DFT results

compound, symmetry, method, volume [Å³/atom]
Nb2TeSeS2, Pm, rVV10, 22